Calculated properties

r2SCAN+rVV10 predicts that a surface Ir atom (bonded to H and 9 Ir, and to Si of the adsorbate; 0.1 Å above the adsorbate-free surface's top heavy atom; one of 3 alike) beside the adsorbed product of the step SiH3* → SiH2* + H* (earlier: SiH4 dissociates at its bond to H) on bare Ir(111) slab (surface concentration Γ = 0.98 nm⁻²) (remark: one H had left the Si atom beforehand, which the equation doesn't show; the product may have lower forms) has a bond length d(Ir-H) of 1.79 Å, a lower end of the Ir–Ir bond-length range of 2.71 Å, a max. Ir-Ir bond distance of 2.82 Å and a bond length between surface Ir and adsorbate Si of 2.30 Å.